First-principles data

Q: What does PBEsol give for CrNi₃ in Pmmm?
A: The unit cell dimension a is 2.445 angstrom, the cell length b is 3.514 angstrom, the lattice parameter c is 4.872 angstrom, the D_calc is 9.047 g/cm^3, the nearest-neighbor distance averaged over all atoms is 2.425 angstrom and the shortest bond length from Ni to its first coordination sphere is 2.415 angstrom.

Task: estimate the AM05 result for Ni₃Si₂Y in P6/mmm (same cell size and shape as YRh₃Si₂).
Answer: calculated energy band gap 0.00 eV

Task: estimate the HSE06 result for CdO₄PbZn in P2/m (same cell size and shape as CdZnSnO₄).
Answer: calculated energy band gap 1.56 eV

Q: What does RPA@r2SCAN give for GeNi₃SiTi in P-6m2?
A: The E_f is -0.18 eV/atom.

Task: estimate the HSE06 result for KLa₂NbO₆ in R3.
Answer: electron effective mass m* 2.77 m0

Q: What does SevenNet-l3i5 (machine-learned potential) give for HfN₂Ti₃ in Imma?
A: The average volume per atom is 13.2 Å³/atom.

Task: estimate the r2SCAN result for Ba₄Bi₂MgN₂Sr in Cmmm.
Answer: average volume per atom 30.7 Å³/atom

Q: What does BLYP give for InN₈Sc₆Y in C2/m?
A: The electron effective mass m* is 0.29 m0.